First-principles data

crystal & system & functional & remark & result \\
\hline
the reaction Rh(cod)(Cp)* + O* → Rh(cyclo[CH2CH2CHCHCH2CHCHCH])(Cp)* + OH* on Rh(211) precovered with 7.9 O per nm² & 1.78 nm² cell, cod: 1,5-cyclooctadiene & harmonic transition-state theory on r2SCAN+rVV10//rev-vdW-DF2 & the same calculation in rev-vdW-DF2 missed its lab check on clean surfaces' barriers; the surface itself rearranges; the layer rearranges into a higher form than its reference, and a lower one may exist; an adsorbate's ring lies on the surface, and has nearly left its metal; the barrier may be too high, as the path starts above the reactants' lowest state; the slab's lower magnetic state isn't used; may be too fast, as any rise to the separated fragments isn't counted & log10 of the forward rate constant in s⁻¹ (200 °C, per site at unit coverages) -2.1; log10 of the forward rate constant in s⁻¹ (300 °C, per site at unit coverages) 1.0; log10 of the forward rate constant in s⁻¹ (400 °C, per site at unit coverages) 3.1 \\
reaction Ru(CH2CHCHCH2)(PhEt)* + O* → Ru(cyclo[C(CH2CH2)CHCHCHCHCH])(CH2CHCHCH2)* + OH* on Ru(10-15) precovered with 5.9 O per nm² & 1.69 nm² cell, PhEt: ethylbenzene & harmonic transition-state theory on optB88-vdW//rev-vdW-DF2 & the same calculation in rev-vdW-DF2 missed its lab check on clean surfaces' barriers; the layer rearranges into a higher form than its reference, and a lower one may exist; the search may have missed a lower arrangement of the layer; may be too fast, as any rise to the separated fragments isn't counted; further bonds break past the saddle & log10 of the forward rate constant in s⁻¹ (200 °C, per site at unit coverages) -2.7; log10 of the forward rate constant in s⁻¹ (300 °C, per site at unit coverages) -0.2; log10 of the forward rate constant in s⁻¹ (400 °C, per site at unit coverages) 1.5 \\
loss of one I atom from adsorbed MoO2I2 to the Mo(110) surface, leaving MoO2I* and I*, at a C2H5 precoverage of 3.6 per nm² & 1.12 nm² cell & harmonic transition-state theory on rev-vdW-DF2 & this method missed its lab check on clean surfaces' barriers; the layer rearranges into a higher form than its reference, and a lower one may exist; no saddle, as the path falls straight to the products; may be too fast, as any rise to the separated fragments isn't counted & log10 of the forward rate constant in s⁻¹ (200 °C) 12.1; log10 of the forward rate constant in s⁻¹ (300 °C) 12.1; log10 of the forward rate constant in s⁻¹ (400 °C) 12.2; log10 of the reaction probability per collision from the gas (300 °C, if the layer doesn't block it) 0.0 \\
conversion of adsorbed CH3CH2I to adsorbed CH2CH2I plus adsorbed hydrogen on Ir(111) covered beforehand by 1.9 hfac per nm² & 1.61 nm² cell, hfac: hexafluoroacetylacetonate & harmonic transition-state theory on r2SCAN+rVV10//rev-vdW-DF2 & the same calculation in rev-vdW-DF2 missed its lab check on clean surfaces' barriers & log10 of the forward rate constant in s⁻¹ (200 °C) 4.4; log10 of the forward rate constant in s⁻¹ (300 °C) 5.8; log10 of the forward rate constant in s⁻¹ (400 °C) 6.7; log10 of the backward rate constant in s⁻¹ (300 °C, per site at unit coverages) 5.7 \\